Li4BaSb2 [R-3m] by SCAN+rVV10 => calculated smallest direct gap 1.470 eV
NaSrAs [F-43m] by DD-PBE0 => calculated smallest direct gap 2.239 eV